DFT results

Q: What does LAK ΔSCF on r²SCAN geometries give for an In atom (neighbours O at 1.99, 2.03, 2.07 and 2.14 Å; nearest metal Ga at 2.89 Å) in low-density a-InGaZnO4 (ρ = 4.75 g/cm³) (non-defective cell, melt-quench realization 7) (remark: not checked against measurements; a learned potential made the glass)?
A: The E_B(In 3d) − ⟨E_B(In 3d, defect-free film)⟩ is 0.37 eV.